{"compound": "adsorbed cyclo-CCHCHCH(O)CHCH on the (100) surface of iridium", "method": "rev-vdW-DF2", "shortest adsorbate-to-substrate O–Ir bond distance [Å]": 2.11, "shortest adsorbate-to-substrate C–Ir bond distance [Å]": 2.05, "O–C bond distance in the adsorbate [Å]": 1.47, "longest carbon-carbon bond length in the adsorbate [Å]": 1.52}